amorphous multicomponent oxide with In, Ga and Zn cations in a mole ratio of 1:4:1, metal with a share of the trapped electrons at an O vacancy holding one H (charge -1; with two electrons trapped on metals)
functional: LAK ΔSCF on r²SCAN geometries
remark: not checked against measurements; a learned potential made the glass; some sites may ionize in a larger cell; some sites include a lasting rearrangement of the glass; most sites are probably less stable than at charge +1
1-standard-deviation spread of the Ga 2p XPS chemical shift over the 31 sites at which that atom is gallium: 0.29 eV
1-standard-deviation spread of the In 3d XPS chemical shift over the 11 sites at which that atom is indium: 0.40 eV
1-standard-deviation spread of the Zn 2p XPS chemical shift over the 4 sites at which that atom is zinc: 0.39 eV

a-Ga2O3, metal atom (of those within 4 Å) whose 1s level changes most at an O vacancy (charge +2)
functional: r²SCAN ΔSCF
remark: not checked against measurements; a learned potential made the glass; some sites aren't minima in HSE06; some sites include a lasting rearrangement of the glass
1-standard-deviation spread of the Ga 2p XPS chemical shift over the 39 sites at which that atom is gallium: 0.39 eV

amorphous multicomponent oxide with In, Ga and Zn cations in a mole ratio of 1:1:2, nearest metal to an H on metal at an O vacancy holding one H (charge +1)
functional: r²SCAN ΔSCF
remark: not checked against measurements; a learned potential made the glass; some sites include a lasting rearrangement of the glass
1-standard-deviation spread of the Ga 2p XPS chemical shift over the 9 sites at which that atom is gallium: 0.18 eV
1-standard-deviation spread of the Zn 2p XPS chemical shift over the 12 sites at which that atom is zinc: 0.23 eV

In-Ga-O in the amorphous phase (In:Ga at. ratio 1:1), metal atom (of those within 4 Å) whose 1s level changes most at interstitial H (charge +1)
functional: r²SCAN ΔSCF
remark: not checked against measurements; a learned potential made the glass; some sites include a lasting rearrangement of the glass
1-standard-deviation spread of the Ga 2p XPS chemical shift over the 13 sites at which that atom is gallium: 0.27 eV
1-standard-deviation spread of the In 3d XPS chemical shift over the 19 sites at which that atom is indium: 0.25 eV

melt-quenched amorphous InGaZnO4 (quench rate 3 K/ps), nearest metal to an H on metal at an O vacancy holding one H (charge -1; with two electrons trapped on metals)
functional: r²SCAN ΔSCF
remark: not checked against measurements; a learned potential made the glass; most sites may ionize in a larger cell; some sites include a lasting rearrangement of the glass; most sites are probably less stable than at charge +1
1-standard-deviation spread of the Ga 2p XPS chemical shift over the 7 sites at which that atom is gallium: 0.29 eV

amorphous In-Ga-Zn oxide (In:Ga:Zn = 2:1:3), nearest metal to an H on metal at an O vacancy holding one H (charge +1)
functional: LAK ΔSCF on r²SCAN geometries
remark: not checked against measurements; a learned potential made the glass
1-standard-deviation spread of the Ga 2p XPS chemical shift over the 4 sites at which that atom is gallium: 0.11 eV

amorphous Ga-Zn oxide (Ga:Zn = 5:1), nearest metal to an H on metal at an O vacancy holding one H (charge -1; with two electrons trapped on metals)
functional: HSE06 ΔSCF on r²SCAN geometries
remark: not checked against measurements; a learned potential made the glass; some sites include a lasting rearrangement of the glass
1-standard-deviation spread of the Ga 2p XPS chemical shift over the 21 sites at which that atom is gallium: 0.27 eV